DFT results

1. MgV4AlC2 in P-6m2, neutral Al-on-V antisite (site 1 of 2), 32-atom cell: DFT (LDA) density of electronic states g(E) within roughly 0.4 eV on either side of the Fermi level 0.615 states/eV per atom
2. Nb2HfSi2C5 in Cm, monoclinic: hybrid DFT (HSE06) (remark: doubtful: the average over energy may be far from the value at the Fermi level itself, and can even change the other way) density of electronic states g(E) within roughly 0.4 eV on either side of the Fermi level 0.244 states/eV per atom
3. ordered Hf0.2Ti0.8Te2 in P-3m1, trigonal, neutral antisite Ti on the Te sublattice (site 4 of 5), 45-atom cell: HISS density of electronic states g(E) within roughly 0.4 eV on either side of the Fermi level 0.377 states/eV per atom
4. Au3Mg5 in P63/mcm, hexagonal, substitutional Li impurity at the Mg site (8-fold site), 1 in 20: DFT (PBEsol) (remark: doubtful) density of electronic states g(E) within roughly 0.4 eV on either side of the Fermi level 0.313 states/eV per atom
5. Ni4CaGe6 in I-42m, tetragonal: MVS density of electronic states g(E) within roughly 0.4 eV on either side of the Fermi level 0.403 states/eV per atom
6. Sn8InAlCu6Ca4 in I-42m, tetragonal: DFT (PBEsol) density of electronic states g(E) within roughly 0.4 eV on either side of the Fermi level 0.266 states/eV per atom, mixing enthalpy with respect to P-4m2 Ca2Cu3AlSn4 and P-4m2 Ca2Cu3InSn4 -1.226 meV atom⁻¹
7. Zr5Pb3Te in P63/mcm, neutral Pb vacancy, 36-atom cell: vdW-DF2 density of electronic states g(E) within roughly 0.4 eV on either side of the Fermi level 0.662 states/eV per atom
8. CuCa2SrBa in P2/m, monoclinic: HSEsol density of electronic states g(E) within roughly 0.4 eV on either side of the Fermi level 0.830 states/eV per atom
9. WTa4Te10 in Cm, monoclinic, substitutional Br impurity at the Te site (site 5 of 10), 1 in 30: SG4 density of electronic states g(E) within roughly 0.4 eV on either side of the Fermi level 0.598 states/eV per atom
10. L11 CuPt, substitutional Mg impurity at the Cu site, 1 in 16: rev-vdW-DF2 density of electronic states g(E) within roughly 0.4 eV on either side of the Fermi level 0.522 states/eV per atom
11. Ti2Cu3Al in P63/mmc: DFT (PBEsol) density of electronic states g(E) within roughly 0.4 eV on either side of the Fermi level 0.910 states/eV per atom, spin polarisation of the electronic states near the Fermi level 19.95 %, largest single-site spin moment (m_max) 0.990 Bohr magnetons
12. Cu2Ba3Si4 in C2/m, monoclinic: DFT (r2SCAN) density of electronic states g(E) within roughly 0.4 eV on either side of the Fermi level 0.508 states/eV per atom
13. Zr5Te6 in P-3m1, trigonal, substitutional Mg impurity at the Zr site (site 1 of 4), 1 in 15: DFT (LDA) density of electronic states g(E) within roughly 0.4 eV on either side of the Fermi level 0.715 states/eV per atom
14. Zn2Ir3La in P6/mmm, hexagonal, neutral interstitial Zn, 36-atom cell: DFT (PBEsol) density of electronic states g(E) within roughly 0.4 eV on either side of the Fermi level 0.738 states/eV per atom
15. Cu3AsS4 in P-43m, cubic: MS-PBEl (remark: doubtful: the average over energy may be far from the value at the Fermi level itself, and can even change the other way) density of electronic states g(E) within roughly 0.4 eV on either side of the Fermi level 0.347 states/eV per atom
16. Nb3Ti2CN4 in P-6m2, hexagonal, neutral interstitial C, 40-atom cell: v2-sregTM density of electronic states g(E) within roughly 0.4 eV on either side of the Fermi level 0.418 states/eV per atom